1. an O vacancy with added N near the interface of amorphous HfO2 on amorphous SiO2 (model 2), 0.3 Å into the amorphous HfO2 from interface 1: HISS (remark: one site in one model; a metastable level in HSE06; a nearby site is lower; a lower state of another sort isn't counted; the same calculation in HSE06 missed its lab check) transition level above valence band of amorphous HfO2 (+3/+2) 1.50 eV
2. an O vacancy near the interface of amorphous HfO2 on amorphous Al2O3, 1.9 Å into the amorphous HfO2 from interface 1: DFT (r2SCAN) (remark: one site in one model; one charge is only metastable; the glass itself may hold the carrier; the defect moves or rebonds away from this site; a lower structure may be missing; the same calculation in HSE06 missed its lab check) transition level above valence band of amorphous HfO2 (+2/+1) 4.67 eV